Task: estimate the HSE result for Zr<sub>3</sub>TiSe<sub>8</sub> (P-43m).
Answer: calculated VBM–CBM gap 1.04 eV

Task: estimate the r²SCAN result for MnNi<sub>2</sub>Ga<sub>3</sub> (P4/mmm) (remark: not the ground state).
Answer: theoretical density 8.371 g/cm3, ⟨d<sub>NN</sub>⟩ 2.519 angstrom, unit cell dimension a 2.818 angstrom, lattice parameter c 9.532 angstrom and d<sub>avg</sub> (Ga site to first-shell neighbours) 2.639 angstrom

Task: estimate the GGA-PBEsol result for MgPd4Pt4 (I4/mmm) (on the lattice of MgPd4Au4).
Answer: average DOS within approximately ±0.2 eV of the Fermi level 1.308 states/eV per atom

Q: What does r²SCAN give for MnPd<sub>4</sub> (P-1)?
A: The atomic volume is 15.0 Å³/atom.

Q: What does GGA-PBEsol give for BeHg3S4 (P-43m) (at 2 GPa)?
A: The atomic volume is 21.5 Å³/atom.

Task: estimate the r²SCAN result for Tl<sub>2</sub>Ni<sub>3</sub>Se<sub>4</sub> (Fmmm) (remark: doubtful: the gap is so narrow that the bands may be inverted).
Answer: conduction-band effective mass 0.43 m0

Task: estimate the DFT-LDA result for TlGeTe<sub>3</sub> (P2<sub>1</sub>/m) (at 0.5 GPa).
Answer: calculated VBM–CBM gap 0.00 eV

Q: What does HISS give for Hf<sub>9</sub>Pd<sub>11</sub> (I4/m)?
A: The average DOS within approximately ±0.4 eV of the Fermi level is 0.422 states/eV per atom.

Task: estimate the DFT-LDA result for TiVS2Se2 (P-3m1) (remark: doubtful).
Answer: softest optical mode frequency at q = 0 (negative if unstable) 46.36 1/cm

Q: What does r²SCAN give for Ti3W3Al2C4 (P3m1) (+1.6% uniaxial strain along [0001])?
A: The calculated VBM–CBM gap is 0.00 eV.

Task: estimate the AM05 result for Ta<sub>3</sub>Nb<sub>3</sub>Pt<sub>2</sub> (Pmm2).
Answer: average DOS within approximately ±0.2 eV of the Fermi level 1.186 states/eV per atom

Q: What does GGA-PBEsol give for KNbO3 (Pm-3m) (+1% uniaxial strain along [001], other dimensions held)?
A: The threshold energy for strong absorption (10 per micrometer) is 2.382 eV, the reflectance R at λ = 589 nm is 24.64 %, the index of refraction at 589 nm is 2.971, the k (589 nm) is 0.037 and the index of refraction at 193 nm is 1.713.
When unstrained KNbO3 (Amm2) is measured, the refractive index is 2.3.